DFT results

[PBEsol on r2SCAN+rVV10 geometries] Sc_Al–Sc_Al complex at the 180° (11-20) DW in wurtzite-phase AlN, armchair inversion domain wall kept flat as it moves, net defect charge 0, positions (0.333, 0.667, 0) and (-0.333, 0.333, -0.5) in the non-polar parent unit cell, 107 Å² of wall per defect pair (remark: not checked against measurements): highest overall energy barrier for domain-wall motion past the defect in the easier direction = 1.996 eV, overall migration barrier of the domain wall past the defect in the harder direction = 2.015 eV, domain-wall motion barrier without the defect, for the same wall area = 1.873 eV
[HSE06 on r2SCAN+rVV10 geometries] Al in place of Hf paired with a vacancy of O at the 180° domain wall on (010) in polar orthorhombic (Pca21) Hf0.5Zr0.5O2, with the tetragonal pattern kept and the polar layers in register, cations ordered in planes that alternate along c, charge +1, defect at (0, 0, 0) and (-0.25, -0.25, 0.25) of the non-polar parent's cell, 3-fold O site, one defect per 53 Å² of wall, wall moving with oxygen staying in its cation tetrahedron (remark: not checked against measurements; the wall slides freely from some places; only estimated from the clean wall's barrier; uncorrected for its images' field, which can attract the wall): highest overall energy barrier for domain-wall motion past the defect in the easier direction = 1.255 eV, overall migration barrier of the domain wall past the defect in the harder direction = 1.348 eV
[HSE06 on r2SCAN+rVV10 geometries] Y in place of Hf paired with a vacancy of O at the 180° domain wall on (010) in polar orthorhombic (Pca21) Hf0.5Zr0.5O2, with the tetragonal pattern reversed and the polar layers in register, which is locally Pbca, cations ordered in planes that alternate along c, charge +1, defect at (0, 0, 0) and (-0.25, -0.25, -0.25) of the non-polar parent's cell, 3-fold O site, one defect per 53 Å² of wall, wall moving with oxygen crossing the cation plane (remark: not checked against measurements; a lower path may be missing; a well on the path isn't counted; uncorrected for its images' field, which can attract the wall): highest overall energy barrier for domain-wall motion past the defect in the easier direction = 0.965 eV, overall migration barrier of the domain wall past the defect in the harder direction = 1.670 eV
[PBEsol on r2SCAN+rVV10 geometries] Sc_Ga–V_N complex at the 180° (10-10) domain wall in wurtzite GaN, inversion domain boundary of zigzag IDB* type, charge state +1, defect occupying (0.333, 0.667, 0) and (-0.333, 0.333, 0) in paraelectric-cell coordinates, wall area per defect 99 Å², wall advancing as a flat plane (remark: not checked against measurements; uncorrected for its images' field, which can attract the wall): highest overall energy barrier for domain-wall motion past the defect in the easier direction = 3.687 eV, overall migration barrier of the domain wall past the defect in the harder direction = 3.698 eV
[LDA on r2SCAN+rVV10 geometries] a vacancy of O at the 180° domain wall on (010) in polar orthorhombic (Pca21) Hf0.5Zr0.5O2, with the tetragonal pattern kept and the polar layers in register, cations ordered in planes that alternate along c, at +1% biaxial strain across the polar axis, charge +2, defect at (0.25, 0.75, 0.25) of the non-polar parent's cell, 3-fold O site, one defect per 53 Å² of wall, wall moving with oxygen staying in its cation tetrahedron (remark: not checked against measurements; the periodic cell distorts the wall's potential step; the wall slides freely from some places; uncorrected for its images' field, which can attract the wall): highest overall energy barrier for domain-wall motion past the defect in the easier direction = 0.695 eV, overall migration barrier of the domain wall past the defect in the harder direction = 0.700 eV
[r2SCAN+rVV10] substitutional Si_Hf defect at the (110) 180° domain wall of Pca2_1 HfO₂, with the tetragonal pattern reversed and the polar layers in register, charge 0, defect at (0, 0, 0) of the non-polar parent's cell, one defect per 73 Å² of wall, wall moving with oxygen crossing the cation plane (remark: not checked against measurements; depends on the cell's width): highest overall energy barrier for domain-wall motion past the defect in the easier direction = 0.781 eV, overall migration barrier of the domain wall past the defect in the harder direction = 1.024 eV, domain-wall motion barrier without the defect, for the same wall area = 0.264 eV
[HSE06 on r2SCAN+rVV10 geometries] Sc-for-Al and O-for-N co-substitution pair at the (10-10) 180° domain wall of wurtzite-structure AlN, inversion domain boundary of zigzag IDB* type, charge state +1, defect occupying (0.333, 0.667, 0) and (-0.333, 0.333, 0) in paraelectric-cell coordinates, wall area per defect 93 Å², wall advancing as a flat plane (remark: not checked against measurements; uncorrected for its images' field, which can attract the wall): highest overall energy barrier for domain-wall motion past the defect in the easier direction = 3.278 eV, overall migration barrier of the domain wall past the defect in the harder direction = 3.308 eV
[r2SCAN+rVV10] paired Y_Hf and V_O at the 180° DW on (100) in o-HfO₂ (Pca2_1), no sign change of the tetragonal X2⁻ mode, polar layers in register, net charge +1, defect at fractional positions (0.5, 0, 0.5) and (0.25, -0.25, 0.75) of the nonpolar parent, O site with CN = 3, wall area 51 Å² per defect, wall migration by the shift-inside path (O stays in its cation tetrahedron) (remark: not checked against measurements; the wall slides freely from some places; the fixed cell favours places midway through a step; depends on the cell's width; a well on the path isn't counted; uncorrected for its images' field, which can attract the wall): highest overall energy barrier for domain-wall motion past the defect in the easier direction = 0.924 eV, overall migration barrier of the domain wall past the defect in the harder direction = 1.078 eV
[r2SCAN+rVV10] Si-for-Al and C-for-N co-substitution pair at the (11-20) 180° domain wall of wurtzite-structure AlN, armchair inversion domain wall kept flat as it moves, net defect charge 0, positions (0.333, 0.667, 0) and (-0.333, 0.333, 0) in the non-polar parent unit cell, 107 Å² of wall per defect pair (remark: not checked against measurements): highest overall energy barrier for domain-wall motion past the defect in the easier direction = 2.415 eV, overall migration barrier of the domain wall past the defect in the harder direction = 2.450 eV, domain-wall motion barrier without the defect, for the same wall area = 2.042 eV
[r2SCAN+rVV10] Zr in place of Ti at the head-to-tail 90° domain wall on (101) in tetragonal PbTiO3, charge 0, defect at (0.5, 0.5, 0.5) of the non-polar parent's cell, one defect per 89 Å² of wall (remark: not checked against measurements; a lower bound): highest overall energy barrier for domain-wall motion past the defect in the easier direction = 0.162 eV, overall migration barrier of the domain wall past the defect in the harder direction = 0.163 eV, domain-wall motion barrier without the defect, for the same wall area = 0.043 eV
[LDA on r2SCAN+rVV10 geometries] substitutional Si_Hf defect at the (110) 180° domain wall of Pca2_1 Hf₀.₅Zr₀.₅O₂, with the tetragonal pattern reversed and the polar layers in register, cations ordered in planes that alternate along c, charge 0, defect at (0, 0, 0) of the non-polar parent's cell, one defect per 74 Å² of wall, wall moving with oxygen crossing the cation plane (remark: not checked against measurements; depends on the cell's width): highest overall energy barrier for domain-wall motion past the defect in the easier direction = 0.715 eV, overall migration barrier of the domain wall past the defect in the harder direction = 0.870 eV, domain-wall motion barrier without the defect, for the same wall area = 0.257 eV
[PBEsol on r2SCAN+rVV10 geometries] Fe in place of Ti paired with a vacancy of O at the head-to-tail 90° domain wall on (101) in tetragonal PbTiO3, charge +1, defect at (0.5, 0.5, 0.5) and (0, 0.5, 0.5) of the non-polar parent's cell, one defect per 89 Å² of wall (remark: not checked against measurements; the periodic cell distorts the wall's potential step; uncorrected for its images' field, which can attract the wall; a lower bound): highest overall energy barrier for domain-wall motion past the defect in the easier direction = 0.148 eV, overall migration barrier of the domain wall past the defect in the harder direction = 0.265 eV
[PBEsol on r2SCAN+rVV10 geometries] substitutional La_Hf defect at the (100) 180° domain wall of Pca2_1 Hf₀.₅Zr₀.₅O₂, same tetragonal pattern in both domains, no polar-layer offset, cation species alternating by plane along [001], defect charge -1, site (0, 0, 0) of the nonpolar parent cell, wall area per defect 51 Å², wall moving by the shift-inside path (O stays within its cation tetrahedron) (remark: not checked against measurements; the fixed cell favours places midway through a step; depends on the cell's width; uncorrected for its images' field, which can attract the wall): highest overall energy barrier for domain-wall motion past the defect in the easier direction = 0.392 eV, overall migration barrier of the domain wall past the defect in the harder direction = 0.393 eV
[PBEsol on r2SCAN+rVV10 geometries] F-on-O substitution at the (101) wall between head-to-tail 90° domains in tetragonal PbTiO₃, charge state +1, defect at fractional coordinates (0.5, 0.5, 0) of the nonpolar parent cell, one defect per 89 Å² of domain wall (remark: not checked against measurements; the periodic cell distorts the wall's potential step; uncorrected for its images' field, which can attract the wall; a lower bound): highest overall energy barrier for domain-wall motion past the defect in the easier direction = 0.235 eV, overall migration barrier of the domain wall past the defect in the harder direction = 0.265 eV
[HSE06 on r2SCAN+rVV10 geometries] paired La_Hf and V_O at the 180° DW on (100) in o-HfO₂ (Pca2_1), with the tetragonal pattern reversed and the polar layers in register, charge +1, defect at (0, 0, 0) and (0.25, -0.25, -0.25) of the non-polar parent's cell, 3-fold O site, one defect per 51 Å² of wall, wall moving with oxygen crossing the cation plane (remark: not checked against measurements; the wall slides freely from some places; uncorrected for its images' field, which can attract the wall): highest overall energy barrier for domain-wall motion past the defect in the easier direction = 1.179 eV, overall migration barrier of the domain wall past the defect in the harder direction = 1.417 eV
[PBEsol on r2SCAN+rVV10 geometries] paired Y_Zr and V_O at the 180° DW on (100) in o-ZrO₂ (Pca2_1), no sign change of the tetragonal X2⁻ mode, polar layers in register, net charge +1, defect at fractional positions (0, 0, 0) and (0.25, -0.25, 0.25) of the nonpolar parent, O site with CN = 3, wall area 51 Å² per defect, wall migration by the shift-inside path (O stays in its cation tetrahedron) (remark: not checked against measurements; the defect changes its form as the wall passes; a layer can be half reversed, so the wall's places are only nominal; the wall slides freely from some places; the fixed cell favours places midway through a step; depends on the cell's width; uncorrected for its images' field, which can attract the wall): highest overall energy barrier for domain-wall motion past the defect in the easier direction = 0.625 eV, overall migration barrier of the domain wall past the defect in the harder direction = 0.717 eV
[PBEsol on r2SCAN+rVV10 geometries] complex of Mg-for-Al and Hf-for-Al substitutions at a (10-10)-plane 180° domain wall in the wurtzite phase of AlN, inversion domain boundary of zigzag IDB* type, charge state 0, defect occupying (0.333, 0.667, 0) and (-0.333, 0.333, -0.5) in paraelectric-cell coordinates, wall area per defect 93 Å², wall advancing as a flat plane (remark: not checked against measurements): highest overall energy barrier for domain-wall motion past the defect in the easier direction = 2.921 eV, overall migration barrier of the domain wall past the defect in the harder direction = 3.015 eV, domain-wall motion barrier without the defect, for the same wall area = 2.868 eV
[PBEsol on r2SCAN+rVV10 geometries] O vacancy at the 180° domain wall on (010) in polar orthorhombic (Pca2₁) HfO₂, tetragonal order parameter of equal sign on both sides, polar layers in registry, charge q = +2, defect at (0.25, 0.75, 0.25) referred to the nonpolar parent cell, O site (CN 3), 53 Å² of wall per defect, wall moves by O shifting within its tetrahedral cation cage (remark: not checked against measurements; the wall slides freely from some places; uncorrected for its images' field, which can attract the wall): highest overall energy barrier for domain-wall motion past the defect in the easier direction = 0.760 eV, overall migration barrier of the domain wall past the defect in the harder direction = 0.780 eV
[r2SCAN on r2SCAN+rVV10 geometries] Mg_Zn–Mg_Zn complex at the 180° (21-30) DW in wurtzite-phase ZnO, an IDB* broken by a kink at every 2.5 cells, which steps forward by shifting these kinks along, carrying one defect of charge 0 on every 89 Å² of wall, placed at (0.333, 0.667, 0) and (-0.333, 0.333, -0.5) in the cell of the non-polar parent (remark: not checked against measurements): highest overall energy barrier for domain-wall motion past the defect in the easier direction = 0.511 eV, overall migration barrier of the domain wall past the defect in the harder direction = 0.511 eV, domain-wall motion barrier without the defect, for the same wall area = 0.486 eV
[LDA on r2SCAN+rVV10 geometries] complex of B-for-Al and Sc-for-Al substitutions at a (10-10)-plane 180° domain wall in the wurtzite phase of AlN, inversion domain boundary of zigzag IDB* type, charge state 0, defect occupying (0.333, 0.667, 0) and (-0.667, -0.333, 0) in paraelectric-cell coordinates, wall area per defect 93 Å², wall advancing as a flat plane (remark: not checked against measurements): highest overall energy barrier for domain-wall motion past the defect in the easier direction = 3.157 eV, overall migration barrier of the domain wall past the defect in the harder direction = 3.157 eV, domain-wall motion barrier without the defect, for the same wall area = 2.976 eV
[PBEsol on r2SCAN+rVV10 geometries] complex of Mg-for-Ga and Hf-for-Ga substitutions at a (10-10)-plane 180° domain wall in the wurtzite phase of GaN, inversion domain boundary of zigzag IDB* type, charge state 0, defect occupying (0.333, 0.667, 0) and (-0.333, 0.333, -0.5) in paraelectric-cell coordinates, wall area per defect 99 Å², wall advancing as a flat plane (remark: not checked against measurements): highest overall energy barrier for domain-wall motion past the defect in the easier direction = 3.409 eV, overall migration barrier of the domain wall past the defect in the harder direction = 3.448 eV, domain-wall motion barrier without the defect, for the same wall area = 3.305 eV
[PBEsol on r2SCAN+rVV10 geometries] B-for-Al and O-for-N co-substitution pair at the (10-10) 180° domain wall of wurtzite-structure AlN, inversion domain boundary of zigzag IDB* type, charge state +1, defect occupying (0.333, 0.667, 0) and (-0.333, 0.333, 0) in paraelectric-cell coordinates, wall area per defect 93 Å², wall advancing as a flat plane (remark: not checked against measurements; uncorrected for its images' field, which can attract the wall): highest overall energy barrier for domain-wall motion past the defect in the easier direction = 3.357 eV, overall migration barrier of the domain wall past the defect in the harder direction = 3.476 eV
[HSE06 on r2SCAN+rVV10 geometries] paired Al_Hf and V_O at the 180° DW on (100) in o-HfO₂ (Pca2_1), with the tetragonal pattern reversed and the polar layers in register, charge +1, defect at (0, 0, 0) and (0.25, -0.25, 0.25) of the non-polar parent's cell, 3-fold O site, one defect per 51 Å² of wall, wall moving with oxygen crossing the cation plane (remark: not checked against measurements; the defect changes its form as the wall passes; a layer can be half reversed, so the wall's places are only nominal; the wall slides freely from some places; uncorrected for its images' field, which can attract the wall): highest overall energy barrier for domain-wall motion past the defect in the easier direction = 1.253 eV, overall migration barrier of the domain wall past the defect in the harder direction = 1.451 eV
[PBEsol on r2SCAN+rVV10 geometries] Mg in place of Al paired with O in place of N at the 180° domain wall on (11-20) in wurtzite AlN, the armchair inversion boundary, charge 0, defect at (0.333, 0.667, 0) and (-0.333, 0.333, 0) of the non-polar parent's cell, one defect per 107 Å² of wall, wall moving held flat (remark: not checked against measurements): highest overall energy barrier for domain-wall motion past the defect in the easier direction = 1.981 eV, overall migration barrier of the domain wall past the defect in the harder direction = 1.997 eV, domain-wall motion barrier without the defect, for the same wall area = 1.873 eV